monoclinic Y$_3$Au$_2$Zn$_4$ (C2/m, no. 12) was studied in DFT (r2SCAN), where its mean atomic volume equals 20 Å³ per atom.
Within DFT (r2SCAN), Mn2NiGe2 (Pmc21) is found to have a mean atomic volume of 14 Å³ per atom.